First-principles data

An H atom (of a hydroxyl; nearest O at 0.974 and 1.80 Å; its O has Zn at 1.99 Å (which has 4 O), Zn at 2.05 Å (4 O), In at 2.50 Å (4 O)) at interstitial H (charge -1; as a hydroxyl; nearest metals Zn at 2.5 Å, Zn at 2.5 Å, In at 2.6 Å, Ga at 2.7 Å and Ga at 2.9 Å) in low-density non-crystalline InGaZnO4 (mass density 5.53 g/cm³) was studied in r²SCAN (remark: such values missed their lab check, which had only other elements; a learned potential made the glass; metals trap two of the electrons, and in HSE06 such forms are almost never as stable as charge +1), where its quadrupole coupling C_Q of ²H equals 0.262 MHz and its field-gradient asymmetry η equals 0.04. Within ωB97M-V//r2SCAN+rVV10, the ligand transfer F* + AlCl(CH3)2 → CH3* + AlFCl(CH3), which hands CH3 to a top Si atom (originally bonded to 3 O and 1 F) on amorphous-phase SiO2, θ(F) = 4.1 nm⁻² (cell area 1.45 nm²) (remark: r2SCAN+rVV10 missed its lab check on barriers; a higher saddle may lie on the way; one patch of a glass that a learned potential made) is found to have an activation barrier (from the adsorbed state) of 1.33 eV, a transition-state energy (relative to the separated reactants) of 0.51 eV, a reverse barrier (from the adsorbed products) of 1.85 eV and an overall barrier (largest rise from any state to a later one, desorption included) of 1.33 eV. Within rev-vdW-DF2, the dissociation of adsorbed O2 into 2 O adatoms on Ru(0001) at a Cp coverage of 1.9 nm⁻² (A = 1.59 nm²) (remark: this method missed its lab check on clean surfaces' barriers; the saddle is mainly another motion than the bond's breaking) is found to have a reverse activation barrier from the separately adsorbed products of 3.79 eV. an adlayer of NH3 on Cu(111) (0.9 nm² cell) was studied in rev-vdW-DF2 (remark: at best metastable in rev-vdW-DF2), where its work function (5.5 per nm²) equals 2.62 eV and its mean Bader charge per adsorbate (5.5 per nm²) equals -0.03 e. Ta_Hf in monoclinic hafnium oxide (charge 0, spin 1/2, about C1 symmetry, nucleus: O with 1 Ta at 2.14 Å and 3 Hf at 2.17 to 2.27 Å, 2.14 Å from the atom with the most spin) was studied in r2SCAN on HSE06 geometries, where its quadrupole coupling eQVzz/h of ¹⁷O equals -1.05 MHz and its net spin on the atom (in its Voronoi cell) equals 0.038 electrons. Within r2SCAN+rVV10, the reaction SiH2(g) → SiH2* (addition to dangling bonds; the Si atom bridges the two sites) at two neighbouring atoms of a step's edge (bare Si and bare Si) on Si(001)-(2×1):H surface with SB steps of the nonrebonded type, bare only at the reaction site (surface supercell of 4.73 nm²) (remark: this method missed its lab check on barriers; a barrierless path may exist; a spin crossing wasn't calculated; its electronic state is in doubt) is found to have an activation barrier (from the adsorbed state) of 0.08 eV. The etch step *MoCl4 + *Cl → MoCl5(g) (the Mo is an adatom, and takes Cl from the terrace) on Mo(110) with its terrace covered by 3.6 Cl per nm² (cell area 1.12 nm²) was studied in rev-vdW-DF2//r2SCAN+rVV10 (remark: not checked against measurements; a structure isn't fully relaxed; its electronic state is in doubt; the open-shell product is less sure), where its desorption energy of the gaseous product (from its lowest adsorbed form found) equals 6.19 eV.